monoclinic YCu₄Ga₈ (space group C2/m), neutral copper vacancy, periodic cell with 26 atoms by hybrid DFT (HSE06) => near-Fermi-level density of states (DOS, window half-width ≈ 0.4 eV) 0.249 states/eV per atom
ScHCl (space group R-3m), Bi substituting for Sc, 1 in 8 by rVV10 => near-Fermi-level density of states (DOS, window half-width ≈ 0.4 eV) 0.215 states/eV per atom
La2Ni3GaGe4 (space group P-4m2), neutral Ge interstitial, 30-atom cell by DFT (PBEsol) => near-Fermi-level density of states (DOS, window half-width ≈ 0.4 eV) 0.388 states/eV per atom
hexagonal Ni₃In, tin-on-indium substitution, substitution level 1/6 by BLYP => near-Fermi-level density of states (DOS, window half-width ≈ 0.4 eV) 1.118 states/eV per atom, net spin magnetization integrated over the cell 2.046 μB, maximum local spin moment 0.134 μB